- trigonal Hf2SSe2Te in P3m1, Cl_S, 11.1% Cl-doped: r²SCAN+D3(BJ) lattice parameter a 3.755 Å, c 12.60 Å, average distance from the impurity site to the 3 nearest atoms 2.722 Å, relative variation of the volume per atom -0.105 %